compound; symmetry; method; result
Mg₃Pt₅; Pbam; r2SCAN; "states at Fermi level with spin-orbit coupling 0.51 per eV per atom; cohesive energy with spin-orbit coupling 4.58 eV/atom"
Pd15Cu4Au; P4/mmm; r2SCAN; states at Fermi level with spin-orbit coupling 1.10 per eV per atom
Zr3Ta3FeGa2; P-62m; r2SCAN; states at Fermi level with spin-orbit coupling 0.74 per eV per atom
Sr₂CuZn₂Sb₃; P6₃/mmc; r2SCAN+rVV10; states at Fermi level with spin-orbit coupling 0.018 per eV per atom
Sc2WAl3; P63/mmc; r2SCAN; "states at Fermi level with spin-orbit coupling 0.50 per eV per atom; cohesive energy with spin-orbit coupling 4.74 eV/atom"
AlHf₄N₂S; P6̄m2; r2SCAN; "states at Fermi level with spin-orbit coupling 0.32 per eV per atom; cohesive energy with spin-orbit coupling 6.42 eV/atom"
NiPd₂AuAl₄; R3̄m; r2SCAN; states at Fermi level with spin-orbit coupling 0.27 per eV per atom
MoPdPt₁₄; P4/mmm; r2SCAN; states at Fermi level with spin-orbit coupling 1.23 per eV per atom
MoNi₂Ir; I4̄m2; r2SCAN; states at Fermi level with spin-orbit coupling 0.79 per eV per atom
LaSn2Sb; P4/mmm; r2SCAN+rVV10; states at Fermi level with spin-orbit coupling 0.56 per eV per atom
Y5Bi3; P63/mcm; r2SCAN+rVV10; states at Fermi level with spin-orbit coupling 0.62 per eV per atom
LaSb₃; Pm3̄m; r2SCAN+rVV10; states at Fermi level with spin-orbit coupling 0.58 per eV per atom
Ni7SnSb2; I4/mmm; r2SCAN; states at Fermi level with spin-orbit coupling 0.31 per eV per atom
BaIr₃Si₂; P6/mmm; r2SCAN; states at Fermi level with spin-orbit coupling 0.26 per eV per atom
W₂Co; I4/mcm; r2SCAN; "states at Fermi level with spin-orbit coupling 0.86 per eV per atom; cohesive energy with spin-orbit coupling 6.49 eV/atom"
ZrPtCuZn; F-43m; r2SCAN; "states at Fermi level with spin-orbit coupling 0.59 per eV per atom; cohesive energy with spin-orbit coupling 4.61 eV/atom"
PtCu₁₄Au; Amm2; r2SCAN; states at Fermi level with spin-orbit coupling 0.29 per eV per atom
Ho₅NiPb₃; P6₃/mcm; r2SCAN; states at Fermi level with spin-orbit coupling 0.75 per eV per atom
VW₄Si₁₀; I4/mmm; r2SCAN; "states at Fermi level with spin-orbit coupling 0.18 per eV per atom; cohesive energy with spin-orbit coupling 5.75 eV/atom"
Zr₂Pt₃; Cmcm; r2SCAN; "states at Fermi level with spin-orbit coupling 0.47 per eV per atom; cohesive energy with spin-orbit coupling 6.44 eV/atom"
Ta₁₄NbW; Cmmm; r2SCAN; "states at Fermi level with spin-orbit coupling 1.16 per eV per atom; cohesive energy with spin-orbit coupling 7.46 eV/atom"
Ir₂Zn₃; C2/m; r2SCAN; "states at Fermi level with spin-orbit coupling 0.44 per eV per atom; cohesive energy with spin-orbit coupling 3.62 eV/atom"
Rb₃Sc₃SnSe₈; R3̄m; r2SCAN+rVV10; states at Fermi level with spin-orbit coupling 0.007 per eV per atom
AgAu3Zn5; P63/mcm; r2SCAN; states at Fermi level with spin-orbit coupling 0.18 per eV per atom